DFT results

At the PBEsol level, ordered NaAl0.5Ga0.5Se2 (space group I-42m) shows a conduction-band effective mass of 0.18 m_0.